Within HSE06, rhombohedral zinc manganese tin oxide ZnMnSn2O6 (R3, No. 146) is found to have a largest atomic moment of 4.21 μB, a magnetisation of 0.00 T and a lead of parallel spins over the best other order of -1 meV per magnetic atom.

Within r²SCAN, tetragonal VCo2Ni intermetallic (P4/mmm, No. 123) is found to have a largest atomic moment of 1.12 μB, a magnetisation of 0.24 T and a size of the spin polarisation at Fermi level of 86 %.

Within r²SCAN, orthorhombic scandium titanium phosphide ScTiP (Pnma, No. 62) is found to have a largest atomic moment of 0.67 μB, a magnetisation of 0.00 T, a size of the spin polarisation at Fermi level of 0.00 % and a lead of parallel spins over the best other order of -7 meV per magnetic atom.

Within r²SCAN, orthorhombic NiSO4 (Cmcm, No. 63) is found to have a largest atomic moment of 1.68 μB, a magnetisation of 0.00 T and a lead of parallel spins over the best other order of -16.4 meV per magnetic atom. When it is measured, the ordered moment is 2.1 μB (orthorhombic, for Ni, 4.2 K).

monoclinic barium scandium tantalum oxide Ba7ScTa16O48 (Cm, No. 8) was studied in B3LYP (remark: the magnetic order is undecided), where its largest atomic moment equals 0.16 μB and its magnetisation equals 0.01 T.

Within HSE06, NiSb2O4 (P42/mbc) is found to have a largest atomic moment of 1.72 μB, a magnetisation of 0.00 T and a lead of parallel spins over the best other order of -5 meV per magnetic atom.

SrMnHf7O16 (P1) was studied in PBE0 (remark: the magnetic order is undecided), where its largest atomic moment equals 4.31 μB, its magnetisation equals 0.19 T and its lead of parallel spins over the best other order equals 0.0 meV per magnetic atom.

Within r²SCAN+rVV10, IrVSb4C6O6F26 (P1) (remark: the magnetic order is undecided) is found to have a largest atomic moment of 1.27 μB, a magnetisation of 0.04 T and a lead of parallel spins over the best other order of 0.0 meV per magnetic atom.